* RuCo2Ag (P3m1): DFT-r2SCAN average volume per atom 13 Å^3/atom